Pd₈Ga (I4/mmm)
functional: r²SCAN
imaginary part of the interband dielectric function at 0.5 eV: 86
imaginary part of the interband dielectric function at 0.75 eV: 58
imaginary part of the interband dielectric function at 1 eV: 42
imaginary part of the interband dielectric function at 1.25 eV: 32
imaginary part of the interband dielectric function at 1.5 eV: 24
imaginary part of the interband dielectric function at 2 eV: 16

Ca₆RhAu₅ (Immm)
functional: r²SCAN
imaginary part of the interband dielectric function at 3 eV: 5.3
imaginary part of the interband dielectric function at 5 eV: 5.4

Sc₄AgInAl₂ (R3̄m)
functional: r²SCAN
imaginary part of the interband dielectric function at 0.5 eV: 19
imaginary part of the interband dielectric function at 0.75 eV: 14
imaginary part of the interband dielectric function at 1 eV: 24
imaginary part of the interband dielectric function at 1.25 eV: 28
imaginary part of the interband dielectric function at 1.5 eV: 28
imaginary part of the interband dielectric function at 2 eV: 20

Mg3Cu2 (P-3m1)
functional: r²SCAN
imaginary part of the interband dielectric function at 0.5 eV: 33
imaginary part of the interband dielectric function at 0.75 eV: 25
imaginary part of the interband dielectric function at 1 eV: 14
imaginary part of the interband dielectric function at 1.25 eV: 18
imaginary part of the interband dielectric function at 1.5 eV: 20
imaginary part of the interband dielectric function at 2 eV: 13

Y₅RuAu₄ (P4/mmm)
functional: r²SCAN
imaginary part of the interband dielectric function at 3 eV: 6.6
imaginary part of the interband dielectric function at 5 eV: 8.3

Y₂PdZn (P4/mmm)
functional: r²SCAN
imaginary part of the interband dielectric function at 0.5 eV: 48
imaginary part of the interband dielectric function at 0.75 eV: 30
imaginary part of the interband dielectric function at 1 eV: 24
imaginary part of the interband dielectric function at 1.25 eV: 16
imaginary part of the interband dielectric function at 1.5 eV: 10
imaginary part of the interband dielectric function at 2 eV: 8.8

SrCa₂Ag₉ (R3̄m)
functional: r²SCAN
imaginary part of the interband dielectric function at 0.5 eV: 122
imaginary part of the interband dielectric function at 0.75 eV: 63
imaginary part of the interband dielectric function at 1 eV: 30
imaginary part of the interband dielectric function at 1.25 eV: 18
imaginary part of the interband dielectric function at 1.5 eV: 9.7
imaginary part of the interband dielectric function at 2 eV: 4.5

CaNi₂In₃ (Cmcm)
functional: r²SCAN
imaginary part of the interband dielectric function at 0.5 eV: 62
imaginary part of the interband dielectric function at 0.75 eV: 41
imaginary part of the interband dielectric function at 1 eV: 24
imaginary part of the interband dielectric function at 1.25 eV: 21
imaginary part of the interband dielectric function at 1.5 eV: 22
imaginary part of the interband dielectric function at 2 eV: 17

BaRh₃Si₂ (P6/mmm)
functional: r²SCAN
imaginary part of the interband dielectric function at 0.5 eV: 82
imaginary part of the interband dielectric function at 0.75 eV: 24
imaginary part of the interband dielectric function at 1 eV: 17
imaginary part of the interband dielectric function at 1.25 eV: 16
imaginary part of the interband dielectric function at 1.5 eV: 14
imaginary part of the interband dielectric function at 2 eV: 17

Y₂Ir₃Ge₄ (Cmce)
functional: r²SCAN
imaginary part of the interband dielectric function at 3 eV: 12
imaginary part of the interband dielectric function at 5 eV: 11

Zr₃BN (Cmcm)
functional: r²SCAN
imaginary part of the interband dielectric function at 0.5 eV: 62
imaginary part of the interband dielectric function at 0.75 eV: 41
imaginary part of the interband dielectric function at 1 eV: 27
imaginary part of the interband dielectric function at 1.25 eV: 24
imaginary part of the interband dielectric function at 1.5 eV: 18
imaginary part of the interband dielectric function at 2 eV: 16

Mg₃PdAg₂ (P3̄m1)
functional: r²SCAN
imaginary part of the interband dielectric function at 3 eV: 5.5
imaginary part of the interband dielectric function at 5 eV: 3.3

orthorhombic CoSb₂
functional: r²SCAN
imaginary part of the interband dielectric function at 0.5 eV: 2.5
imaginary part of the interband dielectric function at 0.75 eV: 3.4
imaginary part of the interband dielectric function at 1 eV: 9.6
imaginary part of the interband dielectric function at 1.25 eV: 14
imaginary part of the interband dielectric function at 1.5 eV: 15
imaginary part of the interband dielectric function at 2 eV: 22

Ca₃PtIn₅ (P6̄2m)
functional: r²SCAN
imaginary part of the interband dielectric function at 0.5 eV: 43
imaginary part of the interband dielectric function at 0.75 eV: 27
imaginary part of the interband dielectric function at 1 eV: 28
imaginary part of the interband dielectric function at 1.25 eV: 36
imaginary part of the interband dielectric function at 1.5 eV: 32
imaginary part of the interband dielectric function at 2 eV: 29

HfTaIr₆ (P4/mmm)
functional: r²SCAN
imaginary part of the interband dielectric function at 3 eV: 29
imaginary part of the interband dielectric function at 5 eV: 14

CaPd₂Si₂ (P4/nmm)
functional: r²SCAN
imaginary part of the interband dielectric function at 0.5 eV: 49
imaginary part of the interband dielectric function at 0.75 eV: 61
imaginary part of the interband dielectric function at 1 eV: 36
imaginary part of the interband dielectric function at 1.25 eV: 27
imaginary part of the interband dielectric function at 1.5 eV: 18
imaginary part of the interband dielectric function at 2 eV: 11